Calculated properties

- bare Ru(0001), surface Ru atom (bonded to 9 Ru, and to Ru of the adsorbate; level with the adsorbate-free surface's top heavy atom) beside the adsorbed product of the step RuO4 → RuO3* + O*, coverage 0.99 per nm²: PBEsol ΔSCF on r2SCAN+rVV10 geometries (remark: its lab check passed, but had no case like this; the product may have lower forms) Ru 3d5/2 binding energy (referenced to the Fermi level, calibrated to one measured line) 279.74 eV, ruthenium 3d5/2 core-electron binding energy shift (ΔCEBE) from the same level in the substrate -0.25 eV